First-principles data

| Formula | System | Functional | Remark | Result |
|---|---|---|---|---|
| the reaction CH2C(O)CHCC(C)CC* + O* → CHC(O)CHCC(C)CC* + OH* on Ru(10-11) | - | harmonic transition-state theory on r2SCAN+rVV10//rev-vdW-DF2 | the same calculation in rev-vdW-DF2 missed its lab check on barriers | log10 of the forward rate constant in s⁻¹ (200 °C, per site at unit coverages) 0.7; log10 of the forward rate constant in s⁻¹ (300 °C, per site at unit coverages) 2.8; log10 of the forward rate constant in s⁻¹ (400 °C, per site at unit coverages) 4.3; log10 of the backward rate constant in s⁻¹ (300 °C, per site at unit coverages) 6.2 |
| CH3C(O)CC(CH3)O* → CH3C(O)CC(CH2)O* + H* on Mo(110) | - | harmonic transition-state theory on RPBE//rev-vdW-DF2 | - | log10 of the forward rate constant in s⁻¹ (200 °C) 4.6; log10 of the forward rate constant in s⁻¹ (300 °C) 6.0; log10 of the forward rate constant in s⁻¹ (400 °C) 6.9; log10 of the backward rate constant in s⁻¹ (300 °C, per site at unit coverages) 5.6 |
| CH3CHCH2* → CH2CHCH2* + H* on Rh(211) | - | harmonic transition-state theory on optB88-vdW//rev-vdW-DF2 | the same calculation in rev-vdW-DF2 missed its lab check on barriers | log10 of the forward rate constant in s⁻¹ (200 °C) 11.3; log10 of the forward rate constant in s⁻¹ (300 °C) 11.6; log10 of the forward rate constant in s⁻¹ (400 °C) 11.7; log10 of the backward rate constant in s⁻¹ (300 °C, per site at unit coverages) 6.8; log10 of the reaction probability per collision from the gas (300 °C) 0.0 |
| splitting of adsorbed IrF into iridium and fluorine adatoms on the (111) face of iridium already covered with 2.9 iodine atoms per square nanometer | in-plane cell area 1.03 nm² | harmonic transition-state theory on r2SCAN+rVV10//rev-vdW-DF2 | the same calculation in rev-vdW-DF2 missed its lab check on clean surfaces' barriers | log10 of the forward rate constant in s⁻¹ (200 °C) -1.9; log10 of the forward rate constant in s⁻¹ (300 °C) 0.6; log10 of the forward rate constant in s⁻¹ (400 °C) 2.4; log10 of the backward rate constant in s⁻¹ (300 °C, per site at unit coverages) 9.3 |